* a free-standing (100) film of 6 cation layers cut from antipolar orthorhombic (Pbca) HfO2, indexed on a 10.0 × 5.2 × 5.0 Å cell, with 2 × (O replaced by NH) on each face per 26 Å² cell: r²SCAN+rVV10 (remark: not checked against measurements) ECoN in cation layer 1 from the surface (mean of both sides) 5.7, ECoN in cation layer 2 from the surface (mean of both sides) 6.7, ECoN in cation layer 3 from the surface (mean of both sides) 6.9